Calculated properties

According to r²SCAN+rVV10, AuFr₂I₅ [I4mm] has a nearest neighbours (Au–I) of 2.69 Å and a nearest neighbours (Fr–I) of 3.97 Å.